With DFT-PBE, we obtain for the point defect $\mathrm{W_{Ti}}$ in titanium chromium nitride (Ti$_2$CrN$_3$) in #164 (12.5% W) an average DOS within approximately ±0.4 eV of the Fermi level of 0.422 states/eV per atom, a spin polarization near the Fermi level of 3.44 %, a net spin magnetisation per cell of 10.32 μB and a largest local spin magnetic moment μ$_{spin}$ of 2.470 μB.

Calculations on the point defect $\mathrm{V_{Se}}^{0}$ (site 2 of 4) in tantalum niobium selenide (TaNb$_3$Se$_8$) in #10 (24-atom cell) with GFN1-xTB (tight binding) yield an average DOS within approximately ±0.4 eV of the Fermi level of 1.300 states/eV per atom.

Calculations on the point defect $\mathrm{V_{Sb}}^{0}$ (site 3 of 3) in BiSb$_3$Te$_6$ in #8 (30-atom cell) with PBE+D3 yield an average DOS within approximately ±0.4 eV of the Fermi level of 0.221 states/eV per atom.

Calculations on the point defect $\mathrm{In_{Pd}}$ in Pd in #225 (1 in 27) with DFT-PBEsol yield an average DOS within approximately ±0.4 eV of the Fermi level of 1.525 states/eV per atom.

Calculations on lithium iron nitride (Li$_3$FeN$_2$) in #15 with DFT-PBEsol yield an average DOS within approximately ±0.4 eV of the Fermi level of 0.378 states/eV per atom, a spin polarization near the Fermi level of -29.82 % and a largest local spin magnetic moment μ$_{spin}$ of 0.567 μB.

Calculations on P substituting for Ge in Si4GeC3 in P-43m (1 in 4) with DFT-PBEsol yield an average DOS within approximately ±0.4 eV of the Fermi level of 0.046 states/eV per atom.

With DFT-PBEsol, we obtain for Si$_2$GeSn in #160 (under -2.4% of biaxial strain in the (0001) plane) an average DOS within approximately ±0.4 eV of the Fermi level of 0.146 states/eV per atom.

With DFT-r2SCAN, we obtain for the point defect $\mathrm{Ag_{Cd}}^{0}$ in intermetallic Ag$_3$Cd in #194 (24-atom cell) (remark: doubtful) an average DOS within approximately ±0.4 eV of the Fermi level of 0.316 states/eV per atom.

With DFT-PBE, we obtain for scandium titanium nitride (ScTiN$_2$) in #123 an average DOS within approximately ±0.4 eV of the Fermi level of 0.292 states/eV per atom and a highest zone-center phonon frequency of the computed cell of 583.3 cm⁻¹.

With DFT (LDA), we obtain for tantalum tungsten selenide (TaWSe$_4$) in #12 (remark: doubtful) an average DOS within approximately ±0.4 eV of the Fermi level of 0.453 states/eV per atom.

Calculations on the point defect $\mathrm{Sb_{Te}}$ (site 2 of 4) in TaW$_3$Se$_4$Te$_4$ in #156 (1 in 12) with DFT (LDA) yield an average DOS within approximately ±0.4 eV of the Fermi level of 0.422 states/eV per atom.

With DFT-r2SCAN, we obtain for a neutral Pt-on-Te antisite (site 1 of 2) in Pt2SSeTe2 in Pm (24-atom cell) an average DOS within approximately ±0.4 eV of the Fermi level of 0.271 states/eV per atom.